{"compound": "gas-phase dissociative electron attachment e⁻ + AlMe2(iPr) → AlMe(iPr)⁻ + CH3", "method": "B2GP-PLYP-D3(BJ)//ωB97X-D3(BJ)", "remark": "not checked against measurements", "thermochemical threshold energy at 0 K [eV]": 2.55}
{"compound": "calcium nickel germanide CaNiGe", "space_group": "P4/nmm", "system": "r2SCAN-relaxed structure", "method": "r2SCAN with spin–orbit coupling", "product ρλ of resistivity and mean free path (constant mean free path, along a) [×10⁻¹⁶ Ω m²]": 9.53, "product ρλ of resistivity and mean free path (constant mean free path, along c) [×10⁻¹⁶ Ω m²]": 29.7, "product ρλ of resistivity and mean free path (constant mean free path, from the conductivity's mean over directions) [×10⁻¹⁶ Ω m²]": 12.3}
{"compound": "a free-standing (100) film of 6 cation layers cut from cubic (fluorite, Fm-3m) CeO2", "system": "with 2 H2O taken up on each face per 29 Å² cell", "method": "LDA on r2SCAN+rVV10 geometries", "remark": "not checked against measurements; sensitive to the arrangement of H", "magnitude of the difference between its faces' vacuum levels [eV]": 0.00}
{"compound": "cubic InP", "space_group": "F4̄3m", "system": "Al interstitial defect, lowest-energy state along the hop path", "method": "GGA-PBEsol", "remark": "the same calculation in r2SCAN missed its lab check", "relaxation volume (charge +3, Fermi level at the valence band top) [Å³]": 24.5, "relaxation volume (charge +3, Fermi level at the conduction band bottom) [Å³]": 63.1}
{"compound": "amorphous Al2O3 with 7.2 OH per nm²", "system": "bis(ethylbenzene)molybdenum adsorbed on a full inhibitor layer of bis(dimethylamino)dimethylsilane (bound by SiMe2(NMe2)2 + H* → SiC4H12N* + C2H7N; 1.8 per nm²), 1.11 nm² cell", "method": "transition-state theory on r2SCAN+rVV10", "remark": "not checked against measurements; crowded by its periodic images; one patch of a glass that a learned potential made; the slab has a lower form; with estimated vibrations", "Arrhenius activation energy of molecular desorption (250 °C) [eV]": 0.71, "log10 of the prefactor of molecular desorption in s⁻¹ (250 °C)": 18.4, "log10 of the rate constant of molecular desorption in s⁻¹ (150 °C)": 9.9, "log10 of the rate constant of molecular desorption in s⁻¹ (250 °C)": 11.6, "log10 of the rate constant of molecular desorption in s⁻¹ (350 °C)": 12.7}
{"compound": "sinoite (Si₂N₂O)", "system": "Al-for-Si substitution, charge +1, spin 1, about C1 symmetry, nucleus: Al with 1 O at 1.67 Å and 3 N at 1.79 to 1.90 Å, part of the defect, 1.88 Å from the atom with the most spin", "method": "HSE", "remark": "the sign means little, as η is near 1", "quadrupole coupling eQVzz/h of ²⁷Al [MHz]": -11.8, "field-gradient asymmetry η": 0.90}
{"compound": "the reaction cyclo[CH2CH2CH2CH2CH2]* → cyclo[CH2CH2CH2CH2CH]* + H* on N-terminated ε-TaN(10-11)", "method": "rev-vdW-DF2", "C-H distance in the transition state (breaking bond) [Å]": 1.45, "magnitude of the transition state's imaginary frequency (rigid slab) [cm-1]": 960, "net Bader charge on the adsorbate in the transition state [e]": -0.36, "zero-point correction to the forward barrier [eV]": -0.14}
{"compound": "Si₃₂C₁₆O₄₈H₃₂ model of organosilicate glass (SiCOH) in which one bridge in four is CH₂", "system": "one triplet O2 molecule, passing through a ring of 7 Si, 1 C and 6 O at one cell's bottleneck, centered 2.02 Å from the nearest atom of the glass before gas insertion, closest approach O to H 2.19 Å", "method": "transition-state theory on r2SCAN+rVV10", "remark": "not checked against measurements; the glass is a bond-switching model; the search can miss sites where the gas takes an electron or reacts; uncertain by an order of magnitude or more; a real film may be far more permeable", "log10 of the permeability in mol/(m s Pa) (that cell's, dilute gas, 25 °C)": -29.5, "log10 of the permeability in mol/(m s Pa) (that cell's, dilute gas, 200 °C)": -24.3, "log10 of the permeability in mol/(m s Pa) (that cell's, dilute gas, 400 °C)": -21.6}
{"compound": "a-Ga₂O₃", "system": "O atom (bonded to 3 Ga; 2.84 Å from the defect) at interstitial H (charge +1; as a hydroxyl; nearest metals Ga at 2.4 Å, Ga at 2.5 Å, Ga at 3.0 Å, Ga at 3.3 Å and Ga at 3.4 Å)", "method": "r²SCAN", "remark": "not checked against measurements; a learned potential made the glass; without the cell's charged background, about 0.2 eV higher per unit of positive charge; with the core hole its sign may differ", "initial-state O 1s binding-energy shift (relative to its element's mean in the defect-free film) [eV]": 0.30, "initial-state O 1s binding-energy shift (relative to the same atom without the defect) [eV]": 0.08}
{"compound": "aqueous cleavage of the Si-O bond of Si(OPO(OH)2)(OSiH3)2-OSiH3 (a cluster model of SiO2) by F⁻", "system": "3 additional explicit water molecules, 1 M etchant, associative mechanism", "method": "r2SCAN-D4/SMD//B3LYP-D4", "remark": "this method missed its lab check", "Gibbs energy of the reactant complex relative to the separated reactants (25 °C) [kJ/mol]": -28.4, "Gibbs energy of the first transition state relative to the separated reactants (Si-F forms and H transfer, 25 °C) [kJ/mol]": -9.1, "Gibbs energy of the intermediate relative to the separated reactants (adduct, 25 °C) [kJ/mol]": -32.5, "Gibbs energy of the second transition state relative to the separated reactants (Si-O breaks and H transfer, 25 °C) [kJ/mol]": -14.5, "Gibbs energy of the product complex relative to the separated reactants (25 °C) [kJ/mol]": -26.1}
{"compound": "Zn(C2H5)2 on bare Pd(111)", "system": "coverage 0.95 per nm², reacted: split into ZnC2H5 (on Pd) and C2H5 (on Pd), 1 Zn-C bond opened", "method": "rev-vdW-DF2", "remark": "the same calculation in r2SCAN+rVV10 missed its lab check", "reactive adsorption energy from the gas (negative if exothermic) [eV]": -2.40}
{"compound": "m-HfO₂", "system": "O vacancy, O site type: 4 × Hf at mean 2.20 Å, spin polarization 1 μB at q = +1 and 0 μB at q = 0, metastable minimum used for q = +1", "method": "HISS", "remark": "the host also self-traps holes; such values missed their lab check", "vertical emission energy if radiative (hole capture at charge 0) [eV]": 3.25, "vertical photoionization energy (hole release from charge +1) [eV]": 5.38}